formula	space group	system	method	remark	result
WTi3O8	Immm	(001) surface, 10.0 Å film	HSE12s	-	maximum site-projected spin moment 1.165 μB
InPt2Ti2	-	slab model of the (100) surface, about 7 Å thick (on the ordered crystal's own axes), with Pd for the outermost Pt	HSE06	-	computed band gap 0.00 eV
SrS2O6 (strontium dithionate)	R3	2D sheet, 3 layers	PBEsol	doubtful	EA 2.44 eV
MAX-phase CGaV2	-	chlorine substituting for carbon (Cl_C), 1 in 8	SevenNet-0 (machine-learned potential)	-	substitutional energy 3.34 eV